First-principles data

Within AM05, Ti3Ir (space group Immm, #71) is found to have a density of states within about 0.2 eV of the Fermi level of 1.085 states/eV per atom and a mean Fermi velocity of 2.674 10⁵ m/s.

Within HSE06, RhPt3Zn4 (space group P4/mmm, #123) is found to have a density of states within about 0.2 eV of the Fermi level of 0.135 states/eV per atom.